amorphous SiO2 surface with an OH density of 4.1 nm⁻², reaction O-H* + HfCp2Cl2 → O-Hf(C5H5)2Cl* + HCl (HfCp2Cl2 = dichlorobis(cyclopentadienyl)hafnium) at a full inhibitor layer of (dimethylamino)trimethylsilane (bound by SiMe3(NMe2) + H* → SiC3H9* + C2H7N; 2.8 per nm²), less one molecule per cell,, 1.45 nm² cell, gas at 10 Pa
functional: transition-state theory on r2SCAN+rVV10
remark: not checked against measurements; one patch of a glass that a learned potential made; the slab has a lower form; with estimated vibrations
Arrhenius activation energy of the reaction from the adsorbed state (250 °C): 1.41 eV
log10 of the prefactor of the reaction from the adsorbed state in s⁻¹ (250 °C): 11.7
log10 of the rate constant of the reaction from the adsorbed state in s⁻¹ (250 °C): -1.8
log10 of the reverse rate constant in s⁻¹ (250 °C): 12.3
Arrhenius activation energy of desorption of the gaseous product (250 °C): 0.32 eV
log10 of the prefactor of desorption of the gaseous product in s⁻¹ (250 °C): 15.6

monoclinic ZrO2 of space group P21/c doped with Y (3.12% of cation sites) and Ga (3.12% of cation sites), compensated by vacancies on 1.56% of O sites, stress-free, one quasi-random Zr30YGaO63 cell
functional: r2SCAN+rVV10
monoclinic angle: 99.2 degrees
volume per cation site: 35.13 Å³